{"formula": "LuHfTaN4", "sg": "P21/c", "xc": "r2SCAN meta-GGA", "calculated smallest direct gap [eV]": 1.31}
{"formula": "CaMnSiO5", "sg": "C2/c", "xc": "B3LYP", "calculated smallest direct gap [eV]": 3.64, "mass density [g/cm3]": 3.80, "energy relative to competing phases [meV/atom]": 32}
{"formula": "BaGeF6", "sg": "R-3m", "measured": "density = 4.56 g/cm³", "xc": "PBE0", "calculated smallest direct gap [eV]": 9.32, "mass density [g/cm3]": 4.77}
{"formula": "Y4As2Te3", "sg": "P-3m1", "xc": "HSE06 hybrid DFT", "calculated smallest direct gap [eV]": 1.14, "calculated band gap with SOC [eV]": 0.38}
{"formula": "Sc2TeS2", "sg": "R-3m", "xc": "HSE06 hybrid DFT", "calculated smallest direct gap [eV]": 2.26, "calculated band gap with SOC [eV]": 1.54}
{"formula": "Sc3Al5O12", "sg": "Ia-3d", "xc": "HSE06 hybrid DFT", "calculated smallest direct gap [eV]": 5.87}
{"formula": "Pb2Gd2O7 pyrochlore", "xc": "HSE06 hybrid DFT", "calculated smallest direct gap [eV]": 2.26}
{"formula": "CsAl7Sb4As2Te2", "sg": "I-4m2", "xc": "HSE06 hybrid DFT", "calculated smallest direct gap [eV]": 1.57, "calculated band gap with SOC [eV]": 1.37}
{"formula": "ZnBe2N2", "sg": "P-3m1", "xc": "HSE06 hybrid DFT", "calculated smallest direct gap [eV]": 5.07}
{"formula": "normal spinel Mg2SnO4", "measured": "density = 4.74 g/cm³", "xc": "HSE06 hybrid DFT", "calculated smallest direct gap [eV]": 3.83, "mass density [g/cm3]": 4.89}
{"formula": "Cs4Ga3BTe8", "sg": "Cc", "xc": "HSE06 hybrid DFT", "calculated smallest direct gap [eV]": 1.87}
{"formula": "InSn2Te2Br", "sg": "P21/m", "xc": "HSE06 hybrid DFT", "calculated smallest direct gap [eV]": 0.83}